Calculated properties

| compound | symmetry | theory | remark | calculated bandgap energy [eV] | experiment |
|---|---|---|---|---|---|
| YBO3 | R-3c | GW (G0W0 from r2SCAN) | - | 8.06 | - |
| Ra2CuO2I | R-3m, no. 166 | DFT-HSE06 | - | 3.54 | - |
| GeS | Cmc21, no. 36 | r2SCAN+D4 | - | 1.17 | GeS (Pnma): band gap = 1.8 eV (300 K) |
| Y2O2(CO3) | C2/c, no. 15 | DFT-HSE06 | - | 6.16 | - |
| NaSiBO4 | I-4 | DD-r2SCANH | - | 10.40 | - |
| rock-salt CaS | Fm-3m, no. 225 | evGW0 | - | 4.57 | band gap = 4.4 eV |
| MgO | Fm-3m, no. 225 | DD-r2SCANH | - | 8.70 | band gap = 7.7 eV (direct, optical) |
| KOs2B2 | I4/mmm, no. 139 | DFT-r2SCAN | - | 0.00 | - |
| ScHf10N12 | C2/m, no. 12 | DFT-r2SCAN | - | 0.00 | - |
| KSmSe2 | R-3m, no. 166 | DFT-HSE06 | 4f levels left out | 2.63 | - |
| Na4O(SO4) | I-4, no. 82 | G0W0 with spin-orbit coupling | - | 4.34 | - |
| Ru2RhP2 | P-3m1, no. 164 | DFT-r2SCAN | - | 0.00 | - |